Calculated properties

CuCl (110) surface, top Cu atom (originally bonded to 3 Cl) carrying 1 hfac (the surface has 1 Cl fewer), 1.60 nm² surface cell by r2SCAN+rVV10 (remark: the whole slab distorted, so it may not be the real surface) -> Bader charge of the Cu atom 0.68 e, total Bader charge of the ligands -0.89 e, outward displacement of the Cu atom -0.14 Å, length of the Cu atom's shortest bond to the surface 2.21 Å, number of the Cu atom's remaining bonds to the surface 2
CuCl2 (001) surface, top Cu atom (originally bonded to 4 Cl) carrying 1 CF3COO (the surface has 1 Cl fewer), 1.67 nm² surface cell by r2SCAN+rVV10 (remark: a lower magnetic state may exist) -> Bader charge of the Cu atom 1.07 e, total Bader charge of the ligands -0.67 e, outward displacement of the Cu atom -0.01 Å, length of the Cu atom's shortest bond to the surface 2.25 Å, number of the Cu atom's remaining bonds to the surface 3